Computed values

- Cu$_3$Cd$_6$In$_3$Sn$_2$S$_{14}$ (P1, triclinic): r2SCAN+rVV10 theoretical E$_{gap}$ 0.93 eV
- CdZn(CN2)2 (I212121): r2SCAN+rVV10 compression modulus 62 GPa
- Zr (R-3m), (11-26) surface: r2SCAN+D4 surface energy σ 1.85 J/m^2; vs measured: Zr (α (hcp), P63/mmc): mean surface energy = 1.9 J/m²
- MgGeTe$_2$ (R$\bar{3}$m, rhombohedral): HSE06, on the structure from r2SCAN+rVV10, of the electrons alone, at long wavelengths birefringence Δn calculated with HSE06 0.362, refractive index from the HSE06 hybrid functional 3.961
- K$_2$ZnSn (Cmcm, orthorhombic), temperature: 300: DFT (r2SCAN) phonon thermal conductivity κ$_{ph}$ in the direction where it is highest, from the Boltzmann equation with r2SCAN at room temperature 0.97 W/(m·K), Tr(κ$_L$)/3 of the isotopically pure material at room temperature (BTE, r2SCAN functional) 0.85 W/(m·K), r2SCAN BTE 4ph share of heat-carrying phonon scattering at room temperature 13.0 %, thermal-conductivity-weighted median phonon mean free path at room temperature from r2SCAN BTE calculations 12.0 nm, lattice thermal conductivity along the a axis at room temperature from the Boltzmann transport equation with r2SCAN 0.77 W/(m·K), lattice thermal conductivity along the b axis at room temperature (BTE, r2SCAN) 0.79 W/(m·K)
- Zr2AlN (P63/mmc): G0W0 from r2SCAN G0W0 quasiparticle lifetime of electrons 2 eV above the Fermi level 7.6 fs, hot-electron inelastic mean free path at 2 eV calculated with G0W0 3.1 nm, hot-electron inelastic mean free path at 5 eV calculated with G0W0 0.6 nm, G0W0 hole lifetime at 2 eV 5.5 fs, inelastic scattering length of holes at 2 eV in the G0W0 approximation 1.8 nm
- YMoO$_3$ (Pnma, orthorhombic): r2SCAN+U heat of formation -2.96 eV atom⁻¹
- Hf$_2$ZrO (Cc, monoclinic): Ziman's formula (on r2SCAN's electron-phonon coupling, with PBEsol's spin-orbit correction) temperature coefficient of the phonon-limited resistivity at room temperature 0.369 % per K
- PrCuIn (P$\bar{6}$2m, hexagonal): DFT (r2SCAN) electron-phonon resistivity at 300 K 65.4 micro-ohm cm
- In$_2$GaAlP$_4$ (I$\bar{4}$2m, tetragonal), (102) surface plane: DFT (r2SCAN) ionization potential (IP) 5.62 eV
- 1T-TaSe2 (P-3m1): DFT (LDA) theoretical density 9.19 g cm⁻³, ΔE vs. competing phases 22 meV/atom, density of states at the Fermi energy 0.47 per eV per atom; vs measured: density = 8.569 g/cm³ (1T)
- L21 Cu$_2$HfAl, (110) surface plane: DFT-PBEsol surface energy σ 1.99 J/m^2